Relaxed structures from a DFT study of interstitial In near the interface of amorphous Al2O3 on amorphous InGa3Zn2O8

They can include metastable forms and reference structures, such as a clean host or a free molecule. Learned potentials proposed many of the starting structures, and made any amorphous part.

A periodic cell (Al52Ga30In11O158Zn20, charge +3), relaxed in r2SCAN:
271
Lattice="11 0 0 0 11 0 0 0 25.3497" pbc="T T T"
O 7.874 9.423 0.208
Ga 8.286 3.935 0.258
O 0.283 9.935 0.293
In 2.49 3.913 0.431
O 5.49 7.164 0.39
Zn 7.519 0.359 0.666
Zn 3.608 0.702 0.706
Ga 5.515 5.263 0.928
Ga 9.588 9.133 0.93
Ga 3.431 7.348 0.97
O 8.905 5.521 1.071
O 5.875 3.275 1.201
O 3.662 5.476 1.151
In 10.974 6.221 1.246
O 1.528 7.753 1.173
O 8.965 2.885 1.642
O 3.034 2.328 1.675
Zn 10.901 2.902 1.72
O 3.3 10.108 1.714
O 0.373 1.032 1.788
Zn 1.451 9.714 1.905
O 8.995 10.592 2.13
O 6.279 0.402 2.181
O 0.782 4.494 2.306
O 9.856 7.817 2.312
Ga 6.056 2.145 2.615
O 6.01 5.592 2.738
Zn 8.272 6.432 2.716
O 3.974 7.827 2.728
O 7.217 8.061 2.904
Ga 10.296 0.405 3.167
Zn 8.676 3.717 3.311
Ga 5.639 7.342 3.372
Ga 3.882 9.897 3.427
In 7.306 10.048 3.434
Ga 2.842 2.041 3.452
O 0.384 9.853 3.599
O 4.661 2.595 3.847
O 0.943 6.742 3.826
Zn 4.796 4.631 3.87
Ga 10.704 8.094 3.942
O 7.271 2.483 3.974
O 2.902 0.372 4.124
Ga 1.274 4.842 4.052
Zn 2.785 7.163 4.233
O 10.01 1.882 4.295
O 8.69 5.309 4.293
O 5.448 9.76 4.377
O 1.768 2.981 4.566
O 3.122 5.258 4.654
O 8.644 10.704 4.936
O 2.979 8.915 4.986
Zn 1.636 10.353 5.1
Ga 8.32 1.551 5.226
O 5.246 7.236 5.178
Ga 5.501 2.498 5.546
O 5.897 4.309 5.6
O 10.035 8.019 5.617
Zn 10.698 2.96 5.847
O 0.521 4.735 5.792
Ga 4.626 8.851 5.946
O 6.665 1.208 6.16
In 7.808 5.034 6.208
Zn 4.786 5.884 6.408
O 8.763 2.901 6.523
In 2.462 3.903 6.483
Zn 10.751 6.354 6.565
O 4.044 2.439 6.715
In 9.115 9.58 6.677
O 0.646 10.302 6.705
O 4.521 10.447 6.972
O 7.086 9.185 7.227
Ga 6.295 10.825 7.347
O 0.964 2.531 7.437
O 9.203 5.773 7.506
O 1.353 7.029 7.466
O 6.324 6 7.647
Zn 1.526 0.673 7.68
O 4.224 8.022 7.729
Ga 0.901 8.736 7.746
O 3.644 5.09 7.755
O 8.893 0.258 8.081
Ga 4.406 1.879 8.419
O 10.137 8.791 8.387
In 8.006 2.182 8.479
Ga 3.848 9.752 8.629
O 6.082 1.116 8.727
Zn 2.877 6.704 8.713
In 6.162 7.826 8.748
O 3.091 0.702 8.875
Ga 5.457 4.824 8.908
O 2.072 9.366 8.982
O 7.13 3.973 9.107
Ga 0.363 2.754 9.186
Zn 8.822 5.018 9.203
O 9.644 3.167 9.607
O 4.522 3.277 9.617
O 0.263 0.882 9.687
O 5.392 9.636 9.68
Ga 9.474 7.843 9.778
Ga 9.59 10.936 9.796
O 1.569 3.946 9.951
O 4.85 6.29 9.952
O 7.74 7.357 9.985
Zn 1.815 10.899 10.291
O 9.967 6.191 10.45
Zn 6.181 0.191 10.576
O 8.154 0.936 10.568
O 2.116 6.871 10.704
Ga 3.158 3.421 10.793
O 9.833 9.394 10.889
In 0.692 5.44 11.284
O 2.817 9.863 11.474
O 2.575 1.826 11.556
Zn 7.922 6.195 11.601
In 9.086 2.462 11.732
Ga 4.488 6.348 11.752
Ga 2.231 8.246 11.959
O 3.646 4.648 12.094
O 5.21 0.84 12.165
O 10.966 3.579 12.164
O 8.21 4.32 12.211
Ga 0.993 2.004 12.385
O 10.487 0.972 12.514
O 6.165 6.644 12.478
Zn 3.404 0.242 12.655
Ga 9.94 8.893 12.665
O 8.562 7.702 12.921
O 3.62 7.485 12.974
O 0.655 8.261 13.044
Ga 6.109 1.737 13.442
O 0.516 5.68 13.415
O 7.922 1.435 13.552
Ga 6.873 7.9 13.642
O 6.139 3.527 13.846
Zn 4.285 4.184 13.806
Al 7.839 4.22 13.907
O 1.853 10.976 13.857
Al 0.128 4.082 14.03
O 6.61 9.835 14.007
O 1.139 2.572 14.139
O 9.681 9.897 14.218
Al 0.671 7.097 14.432
Ga 8.095 10.853 14.459
In 10.982 0.606 14.599
O 9.461 3.744 14.659
O 7.535 5.712 14.824
Al 3.868 7.588 14.816
O 3.773 9.479 14.846
O 5.318 1.165 15.094
O 4.263 5.74 15.075
Al 5.291 10.352 15.118
O 5.778 7.618 15.158
O 2.193 6.979 15.282
O 3.375 3.463 15.483
Al 2.368 10.445 15.484
O 10.35 7.333 15.567
O 0.982 4.403 15.732
Al 5.915 5.783 15.766
Al 1.675 2.648 15.913
Al 2.621 5.252 15.865
Al 8.773 6.502 15.954
O 0.628 9.847 16.042
O 2.498 1.089 16.135
O 8.225 8.225 16.069
Al 9.806 9.146 16.143
Al 4.809 2.617 16.192
O 8.634 10.827 16.237
O 10.853 1.909 16.276
Al 9.736 3.353 16.469
O 5.885 4.069 16.512
O 5.668 9.776 16.702
Al 6.622 8.256 16.812
O 8.108 2.589 16.947
O 8.956 4.995 16.925
O 6.787 6.407 17.211
O 4.15 7.64 17.209
O 2.893 10.108 17.334
Al 7.378 4.144 17.456
Al 8.091 0.927 17.559
O 2.684 5.312 17.629
O 4.481 1.923 17.735
O 1.758 2.694 17.841
Al 4.341 9.275 17.768
Al 1.155 9.617 17.793
Al 2.804 1.099 17.987
O 10.279 9.125 18.143
O 10.386 3.458 18.22
Al 2.952 6.929 18.279
O 1.505 7.963 18.275
O 6.66 0.47 18.449
Al 0.053 1.8 18.435
Al 1.338 4.366 18.433
O 1.088 0.248 18.539
O 0.22 5.72 18.536
O 6.95 8.514 18.548
O 9.517 0.811 18.586
Al 7.331 6.792 18.949
Al 9.577 5.008 18.951
O 9.086 6.813 18.973
Al 10.846 7.404 18.962
O 7.616 4.656 19.111
Al 5.287 1.43 19.282
Al 9.593 10.268 19.43
O 4.71 9.393 19.468
O 3.505 0.83 19.676
Al 6.503 9.915 19.655
O 3.578 6.775 19.923
O 6.098 6.335 20.12
O 0.606 1.923 20.192
O 6.099 2.785 20.201
O 1.944 4.309 20.158
O 8.141 10.167 20.327
Al 1.121 0.197 20.469
Al 6.269 4.574 20.541
O 2.148 9.733 20.533
O 5.758 0.344 20.715
O 9.904 4.751 20.683
O 0.267 7.454 20.689
Al 3.859 10.345 20.798
O 10.613 10.314 20.802
Al 3.038 5.47 20.952
Al 5.078 7.556 20.974
Al 1.364 3.025 21.273
O 6.386 8.767 21.3
O 4.478 4.531 21.414
Al 1.784 8.2 21.538
Al 6.734 1.677 21.572
Al 0.161 5.825 21.601
O 3.712 8.496 21.85
O 8.389 2.387 21.955
O 7.289 4.87 22.033
O 1.928 6.329 22.022
Al 7.736 9.666 21.974
Al 8.97 4.232 22.12
O 1.105 0.466 22.267
O 2.749 2.47 22.271
O 0.498 4.01 22.42
O 3.974 -0.001 22.555
Al 10.731 10.25 22.623
Al 4.234 3.316 22.664
O 7.18 0.178 22.841
O 9.862 5.998 22.835
O 5.193 6.72 22.78
O 9.211 9.101 22.768
O 5.71 2.378 22.877
O 0.91 8.885 23.041
Al 2.545 0.869 23.089
Al 6.622 5.855 23.347
Al 4.285 8.093 23.474
Al 5.476 10.962 23.536
Al 8.752 1.729 23.573
Al 9.338 7.492 23.562
O 10.084 0.586 23.922
O 9.326 3.628 23.939
O 7.624 7.194 23.954
Al 0.087 4.013 24.101
O 5.529 9.249 24.055
O 4.117 3.535 24.416
O 2.962 8.036 24.599
O 2.157 0.592 24.739
O 6.624 4.676 24.735
Al 5.764 2.649 24.782
Al 1.125 8.427 24.783
O 7.587 2.016 24.896
O 5.21 0.917 24.986
O 0.961 5.228 24.994
O 10.345 7.738 24.994
Al 6.669 8.275 25.028
O 0.593 2.656 25.119
Al 0.463 0.797 25.284

A periodic cell (Al52Ga30In11O158Zn20, net moment 1 μB), relaxed in r2SCAN:
271
Lattice="11 0 0 0 11 0 0 0 25.3497" pbc="T T T"
O 7.909 9.421 0.236
Ga 8.384 3.938 0.25
O 0.337 9.956 0.307
In 2.543 3.923 0.455
Zn 7.623 0.38 0.713
Zn 3.687 0.676 0.705
O 5.605 7.205 0.679
Ga 9.631 9.133 0.934
Ga 5.562 5.251 0.971
Ga 3.487 7.368 1.003
O 8.999 5.492 1.142
O 5.849 3.226 1.221
O 3.708 5.49 1.175
O 1.563 7.765 1.212
In 0.036 6.225 1.268
O 9.004 2.844 1.625
O 3.062 2.301 1.662
Zn 10.933 2.9 1.727
O 3.353 10.089 1.714
O 0.424 1.031 1.81
Zn 1.498 9.73 1.924
O 6.283 0.355 2.14
O 9.03 10.601 2.123
O 0.852 4.473 2.295
O 9.887 7.823 2.312
Ga 6.043 2.091 2.615
O 6.035 5.515 2.798
Zn 8.338 6.411 2.755
O 3.977 7.821 2.786
O 7.275 8.007 3.032
Ga 10.325 0.394 3.179
Zn 8.691 3.658 3.305
Ga 2.833 1.998 3.429
Ga 5.66 7.28 3.352
Ga 3.902 9.843 3.442
In 7.31 10.018 3.415
O 0.41 9.841 3.598
O 0.974 6.717 3.819
O 7.287 2.421 3.934
O 4.654 2.521 3.854
Zn 4.787 4.556 3.878
Ga 10.745 8.079 3.932
O 2.904 0.33 4.1
Ga 1.296 4.812 4.054
O 10 1.868 4.286
O 8.714 5.245 4.297
Zn 2.811 7.137 4.304
O 5.468 9.765 4.391
O 1.77 2.944 4.542
O 3.127 5.218 4.663
O 8.662 10.67 4.896
O 3.006 8.899 5.028
Zn 1.664 10.336 5.114
Ga 8.299 1.503 5.215
O 5.233 7.199 5.169
Ga 5.455 2.412 5.568
O 5.876 4.219 5.597
O 10.014 7.946 5.569
Zn 10.663 2.927 5.844
O 0.508 4.69 5.775
Ga 4.691 8.833 5.969
O 6.647 1.135 6.136
In 7.775 4.997 6.184
Zn 4.77 5.818 6.371
O 8.725 2.871 6.493
In 2.421 3.824 6.495
Zn 10.722 6.297 6.554
In 9.028 9.471 6.605
O 3.999 2.366 6.721
O 0.593 10.269 6.653
O 4.534 10.421 7.003
O 6.99 9.07 7.139
O 0.917 2.447 7.389
O 1.344 6.999 7.403
Ga 6.328 10.774 7.395
O 9.157 5.758 7.481
O 6.283 5.919 7.624
Zn 1.503 0.6 7.659
O 3.626 5.022 7.72
O 4.197 7.991 7.736
Ga 0.868 8.704 7.684
O 8.675 0.158 8.007
O 10.09 8.737 8.292
Ga 4.368 1.839 8.439
In 7.944 2.188 8.424
Zn 2.866 6.655 8.638
Ga 3.823 9.715 8.644
O 6.053 1.111 8.713
In 6.122 7.736 8.748
O 3.054 0.662 8.877
Ga 5.373 4.743 8.904
O 2.01 9.366 8.928
Ga 0.312 2.684 9.148
O 7.055 3.932 9.157
Zn 8.704 5.081 9.215
O 9.594 3.187 9.473
O 0.138 0.811 9.614
O 5.427 9.608 9.65
O 4.412 3.211 9.663
Ga 9.477 7.726 9.668
Ga 9.476 10.876 9.689
O 1.541 3.878 9.822
O 4.795 6.227 9.892
O 7.758 7.125 9.881
O 10.128 6.154 10.302
Zn 1.756 10.951 10.279
Zn 6.234 0.178 10.543
O 8.149 0.943 10.532
O 2.222 6.805 10.681
O 9.696 9.319 10.749
Ga 2.991 3.235 10.816
In 0.743 5.313 11.23
O 2.83 9.797 11.334
O 2.3 1.673 11.545
In 9.093 2.623 11.527
Zn 7.589 6.18 11.64
Ga 4.174 6.344 11.636
Ga 2.086 8.264 11.857
O 5.151 1.005 11.958
O 3.374 4.604 12.033
O 10.949 3.471 12.096
O 8.172 4.423 12.158
O 5.854 6.841 12.326
Zn 3.523 0.164 12.469
Ga 9.703 8.76 12.486
O 10.158 1.048 12.731
O 8.302 7.633 12.85
Ga 0.956 1.479 12.854
O 0.488 8.204 12.885
O 3.361 7.476 12.975
Ga 5.904 1.924 13.296
O 7.772 2.034 13.361
O 0.611 5.558 13.376
Ga 6.572 8.155 13.452
O 1.909 0.032 13.61
O 5.87 3.711 13.661
O 6.461 9.981 13.703
Al 7.758 3.998 13.816
Zn 3.978 4.189 13.771
Al 0.041 3.968 13.856
O 9.309 9.844 13.904
Ga 8.857 0.646 13.993
O 1.163 2.655 14.209
Al 0.642 7.039 14.272
O 9.463 3.753 14.665
Al 3.711 7.526 14.735
O 7.442 5.508 14.755
O 5.308 1.35 15.023
O 5.639 7.541 15.026
O 4.103 5.717 15.057
O 10.146 7.3 15.154
O 3.508 9.323 15.161
Al 2.238 10.574 15.244
Al 6.266 10.832 15.21
O 2.038 6.913 15.307
Al 9.37 8.916 15.402
O 3.25 3.484 15.541
Al 5.823 5.702 15.583
O 7.867 0.524 15.693
Al 8.661 6.409 15.699
Al 2.478 5.226 15.913
O 7.969 8.063 15.923
Al 1.592 2.592 15.965
O 0.816 4.349 15.971
O 2.508 1.057 16.162
Al 4.74 2.686 16.179
O 1.129 9.732 16.295
O 5.86 4.056 16.444
O 10.852 1.935 16.51
Al 9.903 3.591 16.509
O 5.778 9.809 16.501
In 10.386 10.855 16.577
Al 6.361 8.102 16.778
Al 4.134 9.399 16.83
O 9.04 5.192 16.91
O 8.193 2.875 17.054
O 6.683 6.283 17.172
O 4.362 7.722 17.223
Al 7.964 1.204 17.421
Al 7.361 4.427 17.398
O 2.754 5.379 17.648
O 4.481 2.014 17.751
O 1.808 2.744 17.919
O 3.164 10.3 17.866
Al 2.872 1.129 18.049
Al 1.475 9.634 18.101
O 6.619 0.582 18.317
O 10.419 3.596 18.331
Al 3.155 6.983 18.279
O 9.435 0.754 18.436
O 1.705 7.932 18.364
O 6.936 8.537 18.428
Al 0.126 1.976 18.505
Al 1.392 4.461 18.46
O 1.087 0.373 18.602
O 0.279 5.817 18.625
O 10.616 9.236 18.556
Al 7.405 6.873 18.94
Al 9.617 5.145 19.019
Al 10.958 7.506 19.047
O 7.658 4.854 19.106
O 9.155 6.949 19.052
Al 5.304 1.59 19.3
Al 6.514 10.071 19.397
Al 9.585 10.287 19.523
O 3.579 0.995 19.8
O 4.892 9.382 19.765
O 3.698 6.813 19.919
O 6.143 2.977 20.153
O 2.032 4.372 20.183
O 6.171 6.519 20.165
O 0.596 2.027 20.276
O 8.071 9.983 20.27
Al 1.069 0.296 20.549
O 2.117 9.801 20.517
Al 6.309 4.763 20.568
O 5.982 0.527 20.653
O 9.924 4.815 20.745
Al 3.841 10.437 20.743
O 0.315 7.525 20.784
Al 5.093 7.871 20.764
O 10.483 10.593 20.947
Al 3.114 5.564 20.975
Al 1.452 3.112 21.309
O 4.545 4.63 21.434
Al 6.757 1.89 21.512
Al 0.2 5.875 21.647
Al 1.827 8.223 21.607
O 6.369 8.634 21.787
O 3.683 8.406 21.912
O 8.424 2.416 21.992
O 1.967 6.346 22.05
Al 7.745 9.618 21.981
O 7.328 4.937 22.08
Al 9.012 4.288 22.199
O 1.2 0.488 22.324
O 2.829 2.531 22.306
O 4.069 0.007 22.499
O 0.556 4.061 22.453
Al 4.294 3.433 22.701
Al 10.762 10.286 22.703
O 9.249 9.11 22.786
O 7.286 0.164 22.912
O 5.783 2.504 22.869
O 9.91 6.063 22.868
Al 2.661 0.909 23.104
O 0.958 8.935 23.085
O 5.104 6.507 23.305
Al 8.615 1.47 23.508
Al 6.667 5.848 23.46
Al 4.328 8.031 23.504
Al 5.539 10.876 23.539
Al 9.355 7.522 23.608
O 10.101 0.566 23.945
O 9.371 3.759 23.975
Al 0.128 4.025 24.127
O 7.68 7.169 24.086
O 5.479 9.238 24.224
O 4.167 3.556 24.452
O 2.996 8.061 24.65
O 2.224 0.608 24.744
Al 5.811 2.657 24.792
O 6.713 4.642 24.83
Al 1.182 8.445 24.819
O 5.217 0.937 24.903
O 7.628 1.989 24.895
O 1.02 5.233 25.016
O 10.398 7.762 25.017
O 0.628 2.655 25.128
Al 6.678 8.261 25.107
Al 0.526 0.812 25.295

A periodic cell (Al52Ga30In11O158Zn20, charge +1), relaxed in r2SCAN:
271
Lattice="11 0 0 0 11 0 0 0 25.3497" pbc="T T T"
Ga 8.368 3.891 0.234
O 7.874 9.383 0.234
O 0.296 9.91 0.293
In 2.51 3.896 0.457
Zn 7.584 0.335 0.705
Zn 3.627 0.674 0.689
O 5.6 7.185 0.705
Ga 5.541 5.213 0.945
Ga 9.6 9.094 0.927
Ga 3.46 7.333 0.972
O 5.806 3.188 1.204
O 8.993 5.439 1.158
O 3.69 5.461 1.171
O 1.54 7.731 1.204
In 0.022 6.188 1.281
O 8.993 2.801 1.607
O 3.017 2.278 1.673
Zn 10.927 2.848 1.716
O 3.32 10.073 1.687
O 0.399 0.976 1.791
Zn 1.464 9.722 1.899
O 9.013 10.566 2.116
O 6.284 0.343 2.172
O 0.836 4.421 2.312
O 9.886 7.804 2.329
Ga 6.065 2.089 2.607
Zn 8.338 6.411 2.735
O 3.966 7.796 2.741
O 6.052 5.478 2.76
O 7.282 7.992 3.019
Ga 10.311 0.355 3.175
Zn 8.697 3.718 3.231
Ga 5.661 7.257 3.264
Ga 2.85 1.977 3.443
Ga 3.893 9.827 3.395
In 7.317 9.995 3.423
O 0.413 9.821 3.605
O 4.666 2.529 3.841
O 0.938 6.663 3.808
O 7.323 2.474 3.9
Zn 4.8 4.571 3.868
Ga 10.751 8.061 3.946
O 2.931 0.308 4.109
Ga 1.288 4.763 4.066
Zn 2.79 7.08 4.188
O 10.059 1.848 4.285
O 8.759 5.261 4.282
O 5.455 9.691 4.347
O 1.796 2.906 4.584
O 3.127 5.188 4.656
O 2.959 8.835 4.944
O 8.704 10.671 4.865
O 5.253 7.123 5.097
Zn 1.675 10.31 5.108
Ga 8.347 1.525 5.152
Ga 5.492 2.438 5.533
O 5.905 4.234 5.581
O 10.135 8.001 5.644
O 0.55 4.676 5.806
Zn 10.722 2.899 5.856
Ga 4.615 8.721 5.858
O 6.66 1.102 5.976
In 7.815 4.972 6.15
Zn 4.781 5.82 6.39
O 8.753 2.874 6.459
In 2.494 3.81 6.495
Zn 10.774 6.29 6.574
In 9.184 9.568 6.635
O 4.097 2.36 6.749
O 0.713 10.238 6.714
O 4.514 10.33 6.863
Ga 6.286 10.741 7.146
O 7.155 9.139 7.158
O 1.012 2.474 7.414
O 9.165 5.792 7.428
O 6.331 5.883 7.612
O 1.321 6.964 7.56
O 4.205 7.883 7.607
Zn 1.548 0.619 7.719
O 3.677 4.991 7.755
Ga 0.916 8.691 7.788
O 9.033 0.274 7.912
In 8.131 2.181 8.433
Ga 4.502 1.797 8.45
O 10.168 8.907 8.471
Ga 3.842 9.628 8.505
O 6.192 0.995 8.588
In 6.208 7.702 8.63
Zn 2.91 6.601 8.707
O 3.199 0.592 8.823
Ga 5.483 4.721 8.934
O 2.103 9.306 9.018
O 7.181 3.926 9.12
Ga 0.465 2.749 9.191
Zn 8.84 5.124 9.176
O 9.771 3.315 9.462
O 5.386 9.432 9.488
O 0.415 0.853 9.601
Ga 9.773 10.898 9.623
O 4.561 3.16 9.679
O 1.694 3.942 9.878
O 4.904 6.21 9.93
O 7.829 7.301 9.88
Ga 9.557 7.901 9.879
Zn 6.524 10.798 10.159
O 8.468 1.09 10.306
O 10.15 6.24 10.324
Zn 2.025 10.955 10.332
O 2.301 6.806 10.771
Ga 3.149 3.28 10.852
O 9.87 9.467 10.934
In 0.762 5.367 11.231
O 2.465 1.698 11.524
O 2.992 9.797 11.47
In 9.164 2.64 11.55
Zn 7.761 6.351 11.589
Ga 4.345 6.368 11.702
Ga 2.214 8.266 11.978
O 0.009 3.526 12.083
O 8.238 4.506 12.119
O 3.633 4.591 12.079
O 6.035 6.827 12.424
Ga 6.805 10.944 12.392
O 5.146 1.065 12.564
O 10.269 1.072 12.627
Zn 3.516 0.161 12.714
Ga 1.031 1.559 12.724
Ga 9.874 9.07 12.76
O 8.457 7.857 12.868
O 0.609 8.267 13.005
O 3.519 7.456 13.052
O 7.734 1.502 13.263
O 0.508 5.628 13.348
O 1.783 0.043 13.586
Ga 6.757 8.075 13.616
Ga 6.044 2.135 13.702
Al 7.873 4.439 13.813
O 6.13 3.909 13.862
Al 0.097 4.016 13.883
Zn 4.109 4.256 13.851
O 6.552 9.966 13.968
O 1.267 2.708 14.104
Al 0.626 7.042 14.327
O 9.691 9.942 14.352
In 9.463 1.029 14.585
O 9.395 3.723 14.559
O 7.568 5.842 14.825
Al 3.711 7.528 14.874
O 4.201 5.747 15.114
O 5.76 7.656 15.164
O 3.326 9.325 15.162
Al 1.968 10.514 15.227
O 2.052 6.82 15.283
O 5.563 1.499 15.388
O 10.287 7.306 15.421
Al 6.442 10.923 15.496
O 3.284 3.481 15.552
Al 5.889 5.852 15.707
O 0.75 4.324 15.827
Al 1.482 2.518 15.889
Al 2.47 5.167 15.9
Al 9.941 9.052 15.887
Al 8.715 6.623 15.987
O 8.057 0.322 16.064
O 2.358 0.988 16.111
O 10.646 1.935 16.145
O 0.611 9.743 16.123
O 8.27 8.371 16.182
Al 4.749 2.809 16.365
Al 9.857 3.569 16.475
O 5.842 4.218 16.598
O 5.685 9.838 16.603
Al 6.598 8.304 16.83
Al 4.03 9.365 16.818
O 9.026 5.152 16.932
O 8.141 2.845 17.024
O 4.082 7.645 17.057
O 6.847 6.459 17.19
Al 7.391 4.385 17.451
Al 8.004 1.204 17.609
O 2.607 5.311 17.637
O 2.889 10.214 17.718
O 4.318 2.039 17.827
O 1.628 2.639 17.821
Al 1.134 9.649 17.868
Al 2.72 1.048 18.009
Al 2.914 6.977 18.199
O 10.383 3.521 18.28
O 1.469 7.966 18.253
O 10.304 9.154 18.293
O 6.55 0.624 18.405
Al 10.981 1.842 18.548
Al 1.28 4.359 18.463
O 0.965 0.28 18.624
O 9.42 0.856 18.585
O 6.9 8.572 18.555
O 0.209 5.757 18.654
Al 9.562 5.078 19.037
Al 7.336 6.875 18.999
Al 10.839 7.47 19.024
O 7.608 4.802 19.141
O 9.08 6.882 19.073
Al 5.174 1.561 19.33
Al 9.539 10.296 19.448
Al 6.429 10.081 19.514
O 4.759 9.375 19.67
O 3.434 0.918 19.769
O 3.544 6.802 19.814
O 1.989 4.277 20.145
O 6.036 6.45 20.119
O 6.056 2.923 20.18
O 0.553 1.96 20.277
O 8.042 10.127 20.294
Al 1.06 0.215 20.528
Al 6.221 4.71 20.577
Al 4.983 7.85 20.649
O 2.109 9.742 20.608
O 5.794 0.478 20.707
O 9.879 4.731 20.744
O 0.25 7.498 20.747
Al 3.79 10.416 20.746
Al 3.039 5.525 20.896
O 10.511 10.409 20.867
Al 1.407 3.045 21.306
O 4.466 4.616 21.426
Al 6.678 1.825 21.531
Al 0.145 5.833 21.621
Al 1.783 8.176 21.582
O 6.34 8.643 21.577
O 3.672 8.275 21.886
O 8.352 2.368 21.99
O 1.904 6.295 21.994
Al 7.71 9.598 21.952
O 7.276 4.902 22.061
Al 8.949 4.222 22.187
O 1.113 0.46 22.318
O 2.792 2.474 22.301
O 0.535 4.023 22.444
O 3.988 10.929 22.526
Al 4.23 3.416 22.706
Al 10.72 10.221 22.657
O 9.869 6.029 22.845
O 9.194 9.072 22.769
O 7.212 0.132 22.892
O 5.719 2.48 22.878
Al 2.586 0.855 23.093
O 0.907 8.868 23.076
O 5.082 6.428 23.385
Al 8.562 1.413 23.497
Al 6.652 5.797 23.464
Al 4.294 7.948 23.483
Al 5.471 10.826 23.536
Al 9.331 7.487 23.593
O 10.043 0.506 23.925
O 9.337 3.727 23.957
Al 0.096 3.989 24.112
O 7.652 7.138 24.059
O 5.476 9.162 24.145
O 4.122 3.519 24.461
O 2.964 8.025 24.63
O 2.169 0.568 24.738
Al 5.768 2.604 24.785
O 6.709 4.604 24.834
Al 1.141 8.403 24.808
O 5.186 0.878 24.913
O 7.59 1.945 24.889
O 0.986 5.191 25.021
O 10.356 7.714 25.021
O 0.58 2.614 25.115
Al 6.655 8.218 25.087
Al 0.467 0.768 25.268
